[revPBE] Ir1 Nb1 Pt1 W5 (Pmm2): density of states within about 0.2 eV of the Fermi level = 1.045 states/eV per atom
[revPBE] Ga2 Ge2 Te5 (Cm): density of states within about 0.2 eV of the Fermi level = 0.302 states/eV per atom
[r2SCAN] Ni2GaSb (Pmn21): density of states within about 0.2 eV of the Fermi level = 0.290 states/eV per atom
[LDA] Cu1 Ga1 Se2 (P-4m2): energy relative to the I-42d order = 8.835 meV/atom
[SevenNet-0 (machine-learned potential)] RuPdAl2 (P4/mmm): volume = 14 Å³ per atom
[PBEsol] ordered HgS0.2Te0.8 (R3m): volume = 33 Å³ per atom
[r2SCAN] Cd1 Cs4 F12 Ni3 (R-3m), +3.6% biaxial strain parallel to (0001): largest spin moment on one atom = 1.751 μB, energy relative to the unstrained cell = 10.53 meV/atom, mean in-plane stress, positive in tension = 2.982 GPa
[PET-OMat-S (machine-learned potential)] Fe4PtNi3 (C2/m): volume = 12 Å³ per atom
[PBE] BaSrHf2O6 (P4/mmm): density = 7.787 g/cm³, mean distance to the nearest neighbour = 2.247 Å, lattice constant a = 4.166 Å, lattice constant c = 8.331 Å, mean distance from the Sr site to its 4 nearest neighbours = 2.911 Å
[PET-OMat-S (machine-learned potential)] PtSi (Pm-3m), on the lattice of CoSi: elastic constant C11 = 711.1 GPa, elastic constant C12 = 716.8 GPa, elastic constant C44 = 162.0 GPa
[SevenNet-l3i5 (machine-learned potential)] zinc-blende SiC, uniaxially strained by +1.5% along [110]: lowest optical phonon at the zone centre (negative if imaginary) = 680.4 cm⁻¹
[PBE] InAlO3 (Cm): mean electron effective mass = 0.27 electron masses
[r2SCAN] ordered Sn0.125Si0.375Ge0.5 (Pmm2), -3% biaxial strain parallel to (001): volume = 22 Å³ per atom
[MACE-MPA-0 (machine-learned potential)] Ga1 Ge1 Lu1 (P-6m2): formation energy = -0.5 eV per atom
[LDA] Al4 Co1 Ni1 Pt2 (I4mm) (remark: doubtful: it includes the strain energy of another functional's geometry): formation energy = -0.8 eV per atom
[PBE] InGaS2, sheet: mean distance to the nearest neighbour = 2.463 Å, height between the outermost atoms = 4.946 Å, lattice constant a = 3.769 Å, mean distance from the S site to its 3 nearest neighbours = 2.463 Å